DFT results

## 2H-niobium diselenide, +4.5% (0001) biaxial strain
PBEsol+DMFT results
largest lasting moment of a d shell in the paramagnet: 0.367 μB
largest instantaneous moment of a d shell: 1.722 μB
mass enhancement of the quasiparticles: 1.275

## KIn4 (I4/mmm)
r2SCAN+SOC results
density of states within about 0.2 eV of the Fermi level: 0.259 states/eV per atom

## orthorhombic Ta-Sn compound Ta<sub>5</sub>Sn (Cmmm)
DFT-r2SCAN results
electron-phonon coupling constant λ: 0.398
electrons' mean free path at 300 K: 5.508 nm

## SnCuLa₃Se₇ (P6₃), -1.2% biaxial strain parallel to (0001)
DFT-PBEsol results
remark: doubtful
static dielectric constant: 18.2